First-principles data

Within DFT (LDA), rhombohedral PbMgSSe [R3m] (+2.4% [0001] uniaxial strain, lateral dimensions fixed) is found to have an E_strained − E_unstrained of 4.221 meV/atom and a uniaxial stress σ (positive in tension) of 2.498 GPa.

Within DFT-PBEsol, Zn5HgSe3Te3 [P3m1] (+2.25% shear strain between [11-20] and [1-100]) is found to have an E_strained − E_unstrained of 0.889 meV/atom and a shear stress σ_s of 0.485 GPa.

Within PET-MAD-S 1.6 (machine-learned potential), cubic PtBa4 [Pm-3m] (+1.5% equibiaxial strain in (001)) is found to have an E_strained − E_unstrained of 2.460 meV/atom and a mean in-plane stress σ_∥ (positive = tensile) of 0.515 GPa.

stannite Cu2CdSnSe4 [I-42m] (-1% uniaxial strain along [100]) was studied in BEEF-vdW, where its E_strained − E_unstrained equals 0.253 meV/atom and its uniaxial stress σ (positive in tension) equals -0.299 GPa.